crystal & space group & method & heat of formation [eV atom⁻¹] \\
\hline
Zr3BeSiB4 & P-6 & r2SCAN meta-GGA & -0.86 \\
Al4SnGeSb4 & R3m, rhombohedral & r2SCAN+rVV10 & -0.16 \\
VRuB4 & Pmmn, orthorhombic & r2SCAN meta-GGA & -0.41 \\
BeThO3 & Pm-3m, cubic & r2SCANh & -3.34 \\